crystal; method; remark; thermochemical onset at 0 K [eV]
gas-phase dissociative ionization e⁻ + PdMe → Pd + CH3⁺ + 2 e⁻; CCSD(T)//ωB97X-D3(BJ); not checked against measurements; 11.71
the gas-phase dissociative ionization e⁻ + ZnCl(OAc) → Zn(OAc) + Cl⁺ + 2 e⁻; B2GP-PLYP-D3(BJ)//ωB97X-D3(BJ); not checked against measurements; 17.26
the gas-phase dissociative ionization e⁻ + Ta(NtBu)(NH2)2 → Ta(NtBu)(NH2)⁺ + NH2 + 2 e⁻; r2SCAN-D4//ωB97X-D3(BJ); not checked against measurements; 10.65
gas-phase dissociative electron attachment e⁻ + GeH2(NMe3) → GeH(NMe3) + H⁻; r2SCAN-D4//ωB97X-D3(BJ); not checked against measurements; 2.26